Simulation summary

| compound | space group | case | functional | result |
|---|---|---|---|---|
| InSb₃Te₂ | P3̄m1 | - | r²SCAN+rVV10 | mean absorption of a small sphere in water from 700 to 1350 nm 1.9 μm² per μm³; mean absorption of a small sphere in water from 400 to 700 nm 6.3 μm² per μm³ |
| NiLiAs | R3̄m | - | DFT (r2SCAN) | mean absorption of a small sphere in water from 700 to 1350 nm 8.8 μm² per μm³; mean absorption of a small sphere in water from 400 to 700 nm 32.6 μm² per μm³ |
| Rh₄SrRbAs₄ | Cmmm | - | DFT (r2SCAN) | mean absorption of a small sphere in water from 700 to 1350 nm 9.4 μm² per μm³; mean absorption of a small sphere in water from 400 to 700 nm 16.4 μm² per μm³ |
| CaRh2Si2 | I4/mmm | - | DFT (r2SCAN) | mean absorption of a small sphere in water from 700 to 1350 nm 5.8 μm² per μm³; mean absorption of a small sphere in water from 400 to 700 nm 21.1 μm² per μm³ |
| InPd₅Se | P4/mmm | - | DFT (r2SCAN) | mean absorption of a small sphere in water from 700 to 1350 nm 3.6 μm² per μm³; mean absorption of a small sphere in water from 400 to 700 nm 17.9 μm² per μm³ |
| PdMo₄Nb₅ | P4/mmm | wavelength: 633, thickness: 10 | DFT (r2SCAN) | mean absorption of a small sphere in water from 700 to 1350 nm 3.0 μm² per μm³; mean ε2 of the transitions between bands from 800 to 2500 nm 64.2 |
| Sc2Ga5Sn | P4/mmm | - | DFT (r2SCAN) | mean absorption of a small sphere in water from 700 to 1350 nm 3.6 μm² per μm³; mean absorption of a small sphere in water from 400 to 700 nm 11.4 μm² per μm³ |
| CaBeAs2 | I4/mmm | - | DFT (r2SCAN) | mean absorption of a small sphere in water from 700 to 1350 nm 5.4 μm² per μm³; mean absorption of a small sphere in water from 400 to 700 nm 20.2 μm² per μm³ |
| PdGe (palladium monogermanide) | P2₁3 | - | DFT (r2SCAN) | mean absorption of a small sphere in water from 700 to 1350 nm 3.5 μm² per μm³; mean absorption of a small sphere in water from 400 to 700 nm 12.6 μm² per μm³ |
| Cu3Au-type Ir₃Sc | - | - | DFT (r2SCAN) | mean absorption of a small sphere in water from 700 to 1350 nm 2.8 μm² per μm³; mean absorption of a small sphere in water from 400 to 700 nm 14.3 μm² per μm³ |
| GaPd₂Sb | Pmn2₁ | - | DFT (r2SCAN) | mean absorption of a small sphere in water from 700 to 1350 nm 3.5 μm² per μm³; mean absorption of a small sphere in water from 400 to 700 nm 16.4 μm² per μm³ |
| Rh₂Ba₂I | P6₃/mmc | - | DFT (r2SCAN) | mean absorption of a small sphere in water from 700 to 1350 nm 3.9 μm² per μm³; mean absorption of a small sphere in water from 400 to 700 nm 16.6 μm² per μm³ |
| Ga₅NiLu | P4/mmm | - | DFT (r2SCAN) | mean absorption of a small sphere in water from 700 to 1350 nm 4.7 μm² per μm³; mean absorption of a small sphere in water from 400 to 700 nm 11.0 μm² per μm³ |
| Sn₂InLu | P4/mmm | - | r²SCAN+rVV10 | mean absorption of a small sphere in water from 700 to 1350 nm 2.5 μm² per μm³; mean absorption of a small sphere in water from 400 to 700 nm 11.4 μm² per μm³ |
| Y2C | R-3m | wavelength: 633, thickness: 10 | DFT (PBEsol) | mean absorption of a small sphere in water from 700 to 1350 nm 9.5 μm² per μm³; mean ε2 of the transitions between bands from 800 to 2500 nm 13.8 |
| ScCu4Zn | F-43m | wavelength: 633, thickness: 10 | DFT (PBE) | mean absorption of a small sphere in water from 700 to 1350 nm 3.7 μm² per μm³; mean ε2 of the transitions between bands from 800 to 2500 nm 45.3 |
| NiSrGe | Pnma | - | DFT (r2SCAN) | mean absorption of a small sphere in water from 700 to 1350 nm 8.1 μm² per μm³; mean absorption of a small sphere in water from 400 to 700 nm 25.9 μm² per μm³ |
| Sn₂AgSbTe₄ | Cmmm | - | r²SCAN+rVV10 | mean absorption of a small sphere in water from 700 to 1350 nm 2.0 μm² per μm³; mean absorption of a small sphere in water from 400 to 700 nm 7.0 μm² per μm³ |
| HgIn2Sn2 | P21/m | - | r²SCAN+rVV10 | mean absorption of a small sphere in water from 700 to 1350 nm 1.5 μm² per μm³; mean absorption of a small sphere in water from 400 to 700 nm 6.9 μm² per μm³ |
| Zn₅Ni₃ | Cmmm | - | DFT (r2SCAN) | mean absorption of a small sphere in water from 700 to 1350 nm 5.5 μm² per μm³; mean absorption of a small sphere in water from 400 to 700 nm 18.0 μm² per μm³ |
| Au₂MoTi₅ | P4̄m2 | - | r²SCAN+rVV10 | mean absorption of a small sphere in water from 700 to 1350 nm 3.1 μm² per μm³; mean absorption of a small sphere in water from 400 to 700 nm 15.0 μm² per μm³ |
| Pd₂ScLu | Fm3̄m | wavelength: 633, thickness: 10 | DFT (PBEsol) | mean absorption of a small sphere in water from 700 to 1350 nm 6.5 μm² per μm³; mean ε2 of the transitions between bands from 800 to 2500 nm 10.5 |
| AlReNb₂ | Fm3̄m | wavelength: 633, thickness: 10 | DFT (PBEsol) | mean absorption of a small sphere in water from 700 to 1350 nm 4.2 μm² per μm³; mean ε2 of the transitions between bands from 800 to 2500 nm 42.5 |
| CaRhSi | Pnma | - | DFT (r2SCAN) | mean absorption of a small sphere in water from 700 to 1350 nm 6.7 μm² per μm³; mean absorption of a small sphere in water from 400 to 700 nm 20.8 μm² per μm³ |